Calculated properties

formula	space group	system	functional	remark	result
K2Cu3Ge5O14	P-1	neutral O vacancy (site 6 of 7), 48-atom cell, from the pure elements	DFT-PBEsol	doubtful	formation energy 2.64 eV
Nb5Mo4Al	P4/mmm	neutral interstitial C (C_i), simulation box of 40 atoms	N12	-	density of states within about 0.4 eV of the Fermi level 0.722 states/eV per atom